{"formula": "SbNi6PO12", "sg": "F-43m", "xc": "PBE+U", "magnetic moment per atom [μB per atom]": 0.50}